Computed values

DFT-PBEsol run on ScAgGa [Immm], (100) surface, 8.9 Å film finished: average DOS within approximately ±0.2 eV of the Fermi level = 0.733 states/eV per atom
DFT-PBEsol run on SrCa3Sc2Ag8Ge6 [Fmm2] finished: atomic volume = 20.8 Å^3/atom
MACE-MPA-0 (machine-learned potential) run on ordered NiGa0.8Al0.2 [P4/mmm] (remark: without LO-TO splitting) finished: highest phonon wavenumber at q = 0 (without LO–TO splitting) = 310 cm-1
HSE06+D3(BJ) run on Mo4Se6TeS [P1] finished: atomic volume = 19.8 Å^3/atom
DFT-PBEsol run on TaAu5 [P-62m], (10-10) surface, 17.1 Å film finished: average DOS within approximately ±0.2 eV of the Fermi level = 0.520 states/eV per atom
PET-OMat-S (machine-learned potential) run on Ir4Ni2Pd3 [Immm] finished: atomic volume = 14.0 Å^3/atom
DFT-PBEsol run on GaTaO4 [I41md], W substituting for Ta, 1 in 8 finished: total magnetic moment per cell = 1 Bohr magnetons
BEEF-vdW run on PbSnS2 [P21/c], substitutional aluminum impurity at the lead site, 1/8 substitution finished: total magnetic moment per cell = 1.001 Bohr magnetons, highest spin moment of any atom = 0.209 Bohr magnetons
r2SCAN+D3(BJ) run on Te4O9 [R-3], substitutional antimony impurity at the tellurium site (6-fold site), 1/8 substitution (remark: doubtful) finished: total magnetic moment per cell = 0.999 Bohr magnetons
DFT-PBEsol run on CoAg2Al2(11-20) slab [R3m], 5.6 Å thick film finished: theoretical electronic band gap = 0.00 eV
DFT (LDA) run on phi-AgIn2 [I4/mcm], substitutional sodium impurity at the silver site, 25% Na substitution finished: average DOS within approximately ±0.4 eV of the Fermi level = 0.390 states/eV per atom
PET-MAD-S 1.6 (machine-learned potential) run on Sc6Se2S3 [C2/m] (remark: without LO-TO splitting) finished: highest phonon wavenumber at q = 0 (without LO–TO splitting) = 356 cm-1
DFT-PBEsol run on Ta6Nb5(100) slab [C2/m], 11.7 Å thick film finished: surface formation energy = 2.80 J m⁻²
Stillinger-Weber (force field) run on ZnHg3Se4 [Cm] finished: G_Hill = 21.09 GPa, Hill-averaged Young's modulus = 56.16 GPa, frequency of the highest optical mode at Γ in the computed cell = 299.6 cm-1, alloy formation enthalpy from the P63mc parent compounds ZnSe and HgSe = 12.54 meV per atom, ν_VRH = 0.332, vL (polycrystal) = 3.311 km/s
r2SCAN+SOC run on Ta4Nb4AsP7 [Cm], substitutional molybdenum impurity at the tantalum site (site 2 of 4), 1/8 substitution (remark: doubtful: it includes the strain energy of another functional's geometry) finished: energy of substitution = 0.77 eV
DFT-PBEsol run on MgZn5S5Se [R3m], substitutional phosphorus impurity at the sulfur site (site 4 of 5), 1/20 substitution (remark: doubtful: the moment doesn't fit the electron count, so bands are partly filled on this k-mesh) finished: total magnetic moment per cell = 0.777 Bohr magnetons, highest spin moment of any atom = 0.308 Bohr magnetons
r2SCAN+D3(BJ) run on SrAs2O6(10-11) slab [P63/mcm], 3.9 Å thick film finished: surface formation energy = 0.83 J m⁻²
DFT-r2SCAN run on Cd3Se2Te(010) slab [Fdd2], 6.6 Å thick film finished: surface formation energy = 0.33 J m⁻²
DFT-HSE06 run on TiAuZn2 [F-43m] finished: theoretical electronic band gap = 0.00 eV
r2SCAN+rVV10 run on Y2VO5 [C2/c], substitutional niobium impurity at the vanadium site, 1/4 substitution finished: energy of substitution = 0.26 eV
WC run on Nb13Pd3 [Amm2], substitutional hafnium impurity at the niobium site (site 5 of 7), 1/26 substitution finished: average DOS within approximately ±0.4 eV of the Fermi level = 0.927 states/eV per atom
DFT-PBEsol run on Ba3Sc2Bi4 [C2/m], (010) surface, 9.9 Å film finished: electron affinity χ = 3.19 eV
DFT-HSE06 run on Ta2NbVN4 [P-6m2], substitutional boron impurity at the nitrogen site (next to 3 Ta and 3 V), 1/16 substitution (remark: doubtful) finished: total magnetic moment per cell = 0.500 Bohr magnetons, highest spin moment of any atom = 1.250 Bohr magnetons
MS0 run on NaLi2Sb(110) slab [Fm-3m], 21.5 Å thick film finished: ionisation energy = 3.81 eV
r2SCAN+rVV10 run on La5Cu4Zn(101) slab [P4/mmm], 7.1 Å thick film finished: surface formation energy = 1.18 J m⁻²
optPBE-vdW run on Ag4GaSn [C2/m], neutral B interstitial, 24-atom cell finished: average DOS within approximately ±0.4 eV of the Fermi level = 0.302 states/eV per atom
HSE12s run on Cr3CoTe8 [C2/m], sheet, 2 layers finished: theoretical electronic band gap = 0.00 eV
DFT-r2SCAN run on Ni2CuAl(100) slab [I4/mmm], 9.3 Å thick film finished: mean NN distance = 2.437 Å, separation of the film's two opposite outermost atomic planes = 7.490 Å, minimum atomic pair distance r_min = 2.399 Å
HSEsol run on ScZrPSe [R3m], neutral selenium interstitial, periodic cell with 52 atoms finished: average DOS within approximately ±0.4 eV of the Fermi level = 0.280 states/eV per atom
HSEsol run on ScInS3 [P21/m] finished: conduction-band effective mass = 0.83 m0
DFT-HSE06 run on Sc2Pd4ZnIn [R-3m], substitutional tin impurity at the indium site, 1/4 substitution finished: average DOS within approximately ±0.4 eV of the Fermi level = 0.390 states/eV per atom
DFT-HSE06 run on Hf2As(10-10) slab [P-62m], 12.5 Å thick film (remark: doubtful: it includes the strain energy of another functional's geometry) finished: surface formation energy = 1.45 J m⁻²